CsH2PO4 in P21/m by r²SCANh, Reuss's bound, as under hydrostatic pressure → compression modulus 22 GPa